## ZnSiN₂ (R3̄m)
PET-OMat-S (machine-learned potential) results
shear modulus (Hill average): 78.02 GPa
Young's modulus (Hill average): 209.4 GPa
elastic constant C11: 484.2 GPa
elastic constant C12: 140.0 GPa
elastic constant C13: 97.87 GPa
elastic constant C33: 371.0 GPa

## LiLaW₂Se₈ (I4̄)
PET-OMat-S (machine-learned potential) results
formation energy: -0.6 eV/atom